First-principles data

compound, space group, lab value, method, result
Hf2PdAg2, I4/mmm, -, DFT (r2SCAN), ρ_calc 12.30 g/cc; E_hull (compound itself excluded from the hull) 139 meV atom⁻¹; cohesion energy 4.71 eV per atom; electronic DOS g(E_F) 0.70 per eV per atom
NiInSb, R-3m, -, DFT (r2SCAN), ρ_calc 8.11 g/cc; cohesion energy 3.36 eV per atom; electronic DOS g(E_F) 0.441 per eV per atom
CsLi2H3, Cmcm, -, DFT (r2SCAN), ρ_calc 2.26 g/cc; E_hull (compound itself excluded from the hull) 37 meV atom⁻¹; cohesion energy 2.17 eV per atom
HfAsSe, P4/nmm, -, r2SCAN+rVV10, ρ_calc 9.54 g/cc; E_hull (compound itself excluded from the hull) 138 meV atom⁻¹; cohesion energy 5.22 eV per atom; electronic DOS g(E_F) 0.29 per eV per atom
BCl3, P63/m, "BCl3 (hexagonal, P63): density 1.8 g/cm³ (calculated from crystal structure)", DFT (r2SCAN), ρ_calc 1.75 g/cc; E_hull (compound itself excluded from the hull) -427 meV atom⁻¹; cohesion energy 3.64 eV per atom
NaAlTe2, I4/mcm, -, r2SCAN+rVV10, ρ_calc 4.42 g/cc; E_hull (compound itself excluded from the hull) -5 meV atom⁻¹; cohesion energy 3.28 eV per atom
Na2Cu4S3, C2/m, "density 4.45 g/cm³ (Ag4K2S3 type, single crystal, directly measured density)", DFT (r2SCAN), ρ_calc 4.48 g/cc; E_hull (compound itself excluded from the hull) 19 meV atom⁻¹; cohesion energy 3.58 eV per atom
ordered Cs0.5K0.5MgCl3, P-6m2, -, r2SCAN+rVV10, ρ_calc 2.74 g/cc; E_hull (compound itself excluded from the hull) 22 meV atom⁻¹; cohesion energy 3.62 eV per atom
PaAl4, Imma, -, BEEF-vdW, ρ_calc 5.87 g/cc; electronic DOS g(E_F) 1.05 per eV per atom
HgPt7O16, C2/m, -, DFT (r2SCAN), ρ_calc 11.40 g/cc; E_hull (compound itself excluded from the hull) 76 meV atom⁻¹; cohesion energy 4.05 eV per atom; electronic DOS g(E_F) 0.19 per eV per atom
LiAlSiO4, I212121, LiAlSiO4 (eucryptite): density 2.67 g/cm³ (specific gravity), DFT (r2SCAN), ρ_calc 2.95 g/cc; E_hull (compound itself excluded from the hull) 66 meV atom⁻¹; cohesion energy 6.00 eV per atom
LuScO2Cl2, P2/m, -, DFT (r2SCAN), ρ_calc 5.00 g/cc; E_hull (compound itself excluded from the hull) 8 meV atom⁻¹; cohesion energy 6.09 eV per atom